Computed values

AgAs$_2$AuCa$_2$, (11-20) film, approx. thickness 9 Å, Cu instead of the outermost Ag | PBEsol | electron affinity: 3.6 eV
CrGaIrRu [F$\bar{4}$3m], (110) facet, d$_{slab}$ = 8.4 Å | PET-OMat-S (machine-learned potential) (remark: not the ground state) | surface formation energy: 2.2 J m-2
CsLiCdO2 [P-1], (010) surface, 11.2 Å film | HSEsol | calculated direct band gap: 2.570 eV
Cu$_2$Ge [P4/nmm], neutral vacancy on the Cu sublattice (VCu) (12-fold site), copper-rich, 24 atoms/cell | BEEF-vdW (remark: doubtful: it includes the strain energy of another functional's geometry) | energy of formation: 0.4 eV
Ag3AsO4 [P-1], N substituting for O (2-fold site), 1 in 16 | r2SCAN | largest atomic spin magnetic moment: 0.212 Bohr magnetons
NbO$_8$TiV$_2$ [Cmm2] | PBEsol | density of states within about 0.4 eV of the Fermi energy: 0.381 states/eV per atom | spin polarization near the Fermi level: 82.76 % | largest atomic spin magnetic moment: 1.166 Bohr magnetons
Co$_4$Ni$_4$Pt [I4/mmm], (110) facet, d$_{slab}$ = 5.3 Å | EAM (force field) | surface formation energy: 2.1 J m-2
N$_2$Ta$_2$TiZr$_5$ [I4/mmm] | HSE06 | density of states within about 0.4 eV of the Fermi energy: 0.519 states/eV per atom
AlIr$_3$Rh$_3$Ti [Fmmm] | PET-OMAD-S (machine-learned potential) | enthalpy of formation: -0.6 eV/atom
AlAu$_2$Hf$_3$ [Fd$\bar{3}$m], Cd incorporated on the Au sublattice (CdAu), substitution level 1/8 | r2SCAN | ΔE$_{sub}$: 1.3 eV
S$_7$SeV$_2$W$_2$ [Cm], neutral vacancy on the vanadium sublattice (v$_{V}$) (site 1 of 2), 24-atom supercell | PBEsol+DMFT | largest instantaneous d-shell moment m$_{inst}$: 1.780 Bohr magnetons
MoN$_2$Zr [R$\bar{3}$], Hf incorporated on the Zr sublattice (HfZr) (site 2 of 2), substitution level 1/12 | PBEsol | density of states within about 0.4 eV of the Fermi energy: 0.309 states/eV per atom